1. clean (100) surface of germanium with p(2×2) ordering of buckled dimers, O atom (bonded to Mo, and to Ge of the surface) of intact adsorbed MoO2Cl2, adsorbed at a surface density of 0.78 × 10¹⁴ per cm²: HSE06 ΔSCF on r²SCAN+rVV10 geometries (remark: its lab check passed, but had no case like this; less sure, as electrons probably drifted into a level that the hole pulls down) BE(O 1s) relative to E_vac of the surface prior to adsorption (single-line experimental calibration) 535.53 eV
2. dimerized (100) face of Si0.5Ge0.5 (2×1 reconstruction, every dimer atom singly H-terminated), SiH2Cl2 adsorbed, lateral cell area: 1.22 nm²: rev-vdW-DF2//r²SCAN+rVV10 (remark: not checked against measurements; one random arrangement of the alloy) adsorption energy of the intact molecule, negative when bound -0.29 eV
3. gas-phase dissociative ionization e⁻ + TaO(OMe) → TaO + OCH3⁺ (rearranged) + 2 e⁻: CCSD(T)//ωB97X-D3(BJ) (remark: not checked against measurements) thermochemical threshold Eth(0 K) 11.79 eV
4. a free-standing (110) film of 8 cation layers cut from monoclinic (P21/c) ZrO2, with 1 HCl taken up on each face per 39 Å² cell: LDA on r²SCAN+rVV10 geometries (remark: not checked against measurements) specific surface energy (mean of both faces, relative to the crystal and free HCl at 0 K) 0.57 J/m2, total energy referenced to the bulk monoclinic (P21/c) crystal and isolated HCl molecules at T = 0 K 171.4 meV per cation, average adsorption energy E_ads per HCl molecule, referenced to the clean slab (negative if favourable) -2.389 eV